The reaction O-H* + SiMe3(NHSiMe3) → O-SiMe3* + SiMe3(NH2) (SiMe3(NHSiMe3) = hexamethyldisilazane) on amorphous SiO2 with 4.1 OH per 100 Å² of surface (surface cell area 1.45 nm², p = 10 Pa) was studied in transition-state theory on ωB97M-V//r²SCAN+rVV10 (remark: r2SCAN+rVV10 missed its lab check on sticking probabilities; one patch of a glass that a learned potential made; the reference surface relaxed to a lower form; the slab has a lower form), where its log₁₀ of the net reaction rate per surface site (s⁻¹) at 150 °C, side reactions ignored equals 2.2, its log₁₀ of the net reaction rate per surface site (s⁻¹) at 250 °C, side reactions ignored equals 1.1, its log₁₀ of the net reaction rate per surface site (s⁻¹) at 350 °C, side reactions ignored equals 0.4 and its log₁₀ of the net reaction rate per surface site (s⁻¹) at 450 °C, side reactions ignored equals -0.1.
The reaction RuO4 → RuO3* + O* at a full inhibitor layer of methanesulfonic acid (bound by MeSO3H → CH3SO3* + ½ H2; 5.7 per nm²) on clean (0001) surface of ruthenium (surface cell area 1.57 nm², p = 10 Pa) was studied in transition-state theory on r²SCAN+rVV10 (remark: not checked against measurements; each molecule is taken to wait as the bound ion; from a constrained structure, not a true saddle; includes a rearrangement of the surface; the adsorbed precursor is ionized, so this holds only at about one per cell; the inhibitors move aside, over an unknown barrier; the top may be a constrained point on the way into the layer; with estimated vibrations), where its log₁₀ of the net reaction rate per surface site (s⁻¹) at 150 °C, side reactions ignored equals -12.7, its log₁₀ of the net reaction rate per surface site (s⁻¹) at 250 °C, side reactions ignored equals -8.0 and its log₁₀ of the net reaction rate per surface site (s⁻¹) at 350 °C, side reactions ignored equals -4.8.
The reaction N-H* + Ru(tmm)(CO)3 → N-Ru(CO)3(tmm·H)* (Ru(tmm)(CO)3 = tricarbonyl(trimethylenemethane)ruthenium) on amorphous Si3N4 with 4.3 × 10¹⁴ F/cm² and 4.3 × 10¹⁴ NH/cm² (surface cell area 1.16 nm², p = 10 Pa) was studied in transition-state theory on ωB97M-V//r²SCAN+rVV10 (remark: r2SCAN+rVV10 missed its lab check on sticking probabilities; its edge-sharing tetrahedra may be unusually reactive; one patch of a glass that a learned potential made; the product can fall back, so it assumes a further step that takes 1 s; the saddle may be that of another motion; the slab has a lower form), where its log₁₀ of the net reaction rate per surface site (s⁻¹) at 150 °C, side reactions ignored equals -12.6, its log₁₀ of the net reaction rate per surface site (s⁻¹) at 250 °C, side reactions ignored equals -10.5, its log₁₀ of the net reaction rate per surface site (s⁻¹) at 350 °C, side reactions ignored equals -10.5 and its log₁₀ of the net reaction rate per surface site (s⁻¹) at 450 °C, side reactions ignored equals -10.9.
Within transition-state theory on HSE06-D3(BJ)//r²SCAN+rVV10, the reaction O-H* + PH2(tBu) → O-PH(tBu)* + H2 (PH2(tBu) = (tert-butyl)phosphine) on amorphous Al2O3 with 7.2 OH per 100 Å² of surface (surface cell area 1.11 nm², p = 10 Pa) (remark: r2SCAN+rVV10 missed its lab check on sticking probabilities; a lower path may exist; one patch of a glass that a learned potential made; the slab has a lower form; with estimated vibrations) is found to have a log₁₀ of the net reaction rate per surface site (s⁻¹) at 150 °C, side reactions ignored of -19.5, a log₁₀ of the net reaction rate per surface site (s⁻¹) at 250 °C, side reactions ignored of -16.1, a log₁₀ of the net reaction rate per surface site (s⁻¹) at 350 °C, side reactions ignored of -13.7 and a log₁₀ of the net reaction rate per surface site (s⁻¹) at 450 °C, side reactions ignored of -12.0.
Within transition-state theory on rev-vdW-DF2//r²SCAN+rVV10, the reaction Hf(NMe2)4 → C8H23HfN4* + H* (by C-H scission; Hf(NMe2)4 = tetrakis(dimethylamido)hafnium) at a full inhibitor layer of trichloro(propyl)silane (bound by Si(nPr)Cl3 → SiC3H7* + 3 Cl*; 1.3 per nm²) on clean (110) surface of tungsten (surface cell area 1.48 nm², p = 10 Pa) (remark: not checked against measurements; assumes that the H is carried off; the inhibitors move aside, over an unknown barrier; with estimated vibrations) is found to have a log₁₀ of the net reaction rate per surface site (s⁻¹) at 150 °C, side reactions ignored of -1.8, a log₁₀ of the net reaction rate per surface site (s⁻¹) at 250 °C, side reactions ignored of -2.8 and a log₁₀ of the net reaction rate per surface site (s⁻¹) at 350 °C, side reactions ignored of -3.4.
Within transition-state theory on rev-vdW-DF2//r²SCAN+rVV10, the reaction O-H* + HfI4 → O-HfI3* + HI at a full inhibitor layer of butanethiol (bound by BuSH + OH* → C4H9S* + H2O; 3.3 per nm²), less one molecule per cell, on amorphous HfO2 with 6.7 OH per 100 Å² of surface (surface cell area 1.19 nm², p = 10 Pa) (remark: not checked against measurements; an unconfirmed saddle; one patch of a glass that a learned potential made; the separated products may be too high; with estimated vibrations) is found to have a log₁₀ of the net reaction rate per surface site (s⁻¹) at 150 °C, side reactions ignored of 3.9, a log₁₀ of the net reaction rate per surface site (s⁻¹) at 250 °C, side reactions ignored of 3.8 and a log₁₀ of the net reaction rate per surface site (s⁻¹) at 350 °C, side reactions ignored of 3.3.